Simulation summary

| Crystal | System | Functional | Remark | Result |
|---|---|---|---|---|
| amorphous HfO2 bearing 6.7 OH groups per square nanometer | surface O atom (bonded to 3 Hf; 3.9 Å below the adsorbate-free surface's top heavy atom) beside reacted SiH3Cl (split into SiH3 (on O) and Cl (on Hf)), coverage 0.84 per nm² | r2SCAN ΔSCF on r2SCAN+rVV10 geometries | its lab check passed, but had no case like this; one small patch, and a learned potential made the glass; other products may be lower | binding energy Eb of the oxygen 1s level with respect to the vacuum level of the surface without adsorbates (calibrated to one measured line) 534.19 eV; O 1s CLS relative to the substrate component -0.16 eV; initial-state contribution to the O 1s core-level shift relative to the substrate peak -0.24 eV; O 1s final-state shift vs. the substrate line 0.08 eV |
| hydroxylated α-Al2O3(0001), with 15.3 bridging OH per nm² | surface O atom (bonded to 2 Al, and to Zr of the adsorbate; accepting an H bond from O; level with the adsorbate-free surface's top heavy atom) beside the adsorbed product of the step O-H* + Zr(NEtMe)4 → O-Zr(NEtMe)3* + HNEtMe, coverage 0.73 per nm² | r2SCAN ΔSCF on r2SCAN+rVV10 geometries | its lab check passed, but had no case like this; the product may have lower forms | binding energy Eb of the oxygen 1s level with respect to the vacuum level of the surface without adsorbates (calibrated to one measured line) 533.33 eV; O 1s CLS relative to the substrate component -0.91 eV; initial-state contribution to the O 1s core-level shift relative to the substrate peak -0.68 eV; O 1s final-state shift vs. the substrate line -0.23 eV |
| low-cristobalite SiO2 (101) facet terminated by single silanols at 4.9/nm² | surface O atom (bonded to Si, and to Ge of the adsorbate; 0.3 Å below the adsorbate-free surface's top heavy atom) beside the adsorbed product of the step O-GeCl3* + Sb(SiMe3)3 → O-GeCl2(Sb(SiMe3)2)* + SiMe3Cl (earlier: GeCl4 binds at O-H and loses Cl as HCl), coverage 0.61 per nm² | r2SCAN ΔSCF on r2SCAN+rVV10 geometries | its lab check passed, but had no case like this; the product may have lower forms; less sure, as electrons probably drifted into a level that the hole pulls down | binding energy Eb of the oxygen 1s level with respect to the vacuum level of the surface without adsorbates (calibrated to one measured line) 537.30 eV; O 1s CLS relative to the substrate component -0.67 eV; O 1s final-state shift vs. the substrate line -0.84 eV |